First-principles data

* monoclinic Y5Si4 [P2_1/c]: DFT-r2SCAN mean Bader basin volume (Y) 17.2 Å³, mean Bader basin volume (Si) 31.2 Å³
* monoclinic ordered TiTe0.5Se1.5 [Pm]: r²SCAN+rVV10 mean Bader basin volume (Ti) 9.9 Å³, mean Bader basin volume (Te) 34.0 Å³, mean Bader basin volume (Se) 29.2 Å³
* rhombohedral TlCrS2 [R3m]: DFT-r2SCAN mean Bader basin volume (Tl) 26.4 Å³, mean Bader basin volume (Cr) 9.9 Å³, mean Bader basin volume (S) 23.3 Å³
* rock-salt lutetium monoselenide [Fm-3m]: DFT-r2SCAN mean Bader basin volume (Lu) 15.1 Å³, mean Bader basin volume (Se) 28.9 Å³
* orthorhombic V5O4(BO3)2 [P2_12_12]: r²SCAN+U mean Bader basin volume (V) 8.4 Å³, mean Bader basin volume (B) 1.5 Å³, mean Bader basin volume (O) 12.8 Å³
* orthorhombic Ni4Cu3Sn [Pmma]: DFT-r2SCAN mean Bader basin volume (Ni) 11.6 Å³, mean Bader basin volume (Cu) 11.3 Å³, mean Bader basin volume (Sn) 15.1 Å³
* hexagonal In12Sn2Bi7 [P-6]: r²SCAN+rVV10 mean Bader basin volume (In) 27.1 Å³, mean Bader basin volume (Sn) 26.4 Å³, mean Bader basin volume (Bi) 32.5 Å³
* monoclinic FeGeF4 [C2/c]: r²SCAN+U+rVV10 mean Bader basin volume (Fe) 10.2 Å³, mean Bader basin volume (Ge) 16.9 Å³, mean Bader basin volume (F) 14.0 Å³
* La4ZrP5 [I4]: r²SCAN+rVV10 mean Bader basin volume (La) 21.8 Å³, mean Bader basin volume (Zr) 15.5 Å³, mean Bader basin volume (P) 30.4 Å³
* β-mercuric peroxide: r²SCAN+rVV10 mean Bader basin volume (Hg) 20.1 Å³, mean Bader basin volume (O) 11.7 Å³
* YSc2HfAs4 [P2/m]: DFT-r2SCAN mean Bader basin volume (Y) 14.7 Å³, mean Bader basin volume (Sc) 11.2 Å³, mean Bader basin volume (Hf) 14.6 Å³, mean Bader basin volume (As) 29.4 Å³
* monoclinic disodium hexasulfide (NaS3) [P2_1/c]: DFT-r2SCAN mean Bader basin volume (Na) 9.8 Å³, mean Bader basin volume (S) 29.2 Å³